DFT results

At the DFT (PBEsol) level, a nanosheet of zirconium disulphide (at the lattice parameters of TaS2) shows a lowest ω_opt(Γ) (< 0 if imaginary) of 143.5 1/cm. According to DFT-LDA, trigonal Ga2CS (P3m1) ((0001) biaxial strain, ε = +3%) has a lowest ω_opt(Γ) (< 0 if imaginary) of 99.79 1/cm. At the PET-MAD-S 1.6 (machine-learned potential) level, orthorhombic In4P3As (Pmm2) shows a lowest ω_opt(Γ) (< 0 if imaginary) of 54.84 1/cm. At the r2SCAN meta-GGA level, CdHgSSe (P3m1) shows a lowest ω_opt(Γ) (< 0 if imaginary) of 25.49 1/cm. According to PET-OMAD-S (machine-learned potential), hexagonal Sr2Pd5Cd5 intermetallic (P-6m2) has a lowest ω_opt(Γ) (< 0 if imaginary) of 22.82 1/cm. At the PET-OMat-S (machine-learned potential) level, monoclinic PtNi3GeSi3 (Pm) shows a lowest ω_opt(Γ) (< 0 if imaginary) of 95.17 1/cm. At the DFT (PBE) level, CuAu-ordered InGaP2 shows a lowest ω_opt(Γ) (< 0 if imaginary) of 80.00 1/cm. According to PBE+D3(BJ), α-mercury(II) sulfide ((0001) biaxial strain, ε = -2%) has a lowest ω_opt(Γ) (< 0 if imaginary) of 33.14 1/cm. According to PBE+D3(BJ), orthorhombic tin zinc oxide (Sn3ZnO4) (Pmm2) ((001) biaxial strain, ε = -0.75%) has a lowest ω_opt(Γ) (< 0 if imaginary) of 62.62 1/cm, an average high-frequency dielectric constant of 7.503 and a mean long-wavelength refractive index of 2.739. According to DFT (PBE), rhombohedral magnesium metagermanate (R-3) (at the lattice parameters of MgSiO3) has a lowest ω_opt(Γ) (< 0 if imaginary) of 211.7 1/cm, an average high-frequency dielectric constant of 3.443, a mean long-wavelength refractive index of 1.856 and a birefringence Δn (ne − no) of -0.060. Measurements on unstrained MgGeO3 (phase not stated) find a refractive index of 1.755 (at 589 nm, middle principal value). At the DFT (PBEsol) level, CdZnTe2 (P-4m2) (-0.5% uniaxial strain along [100]) shows a lowest ω_opt(Γ) (< 0 if imaginary) of 43.15 1/cm. At the MACE-MPA-0 (machine-learned potential) level, LaBiRu2O6 (R3) shows a lowest ω_opt(Γ) (< 0 if imaginary) of 72.41 1/cm.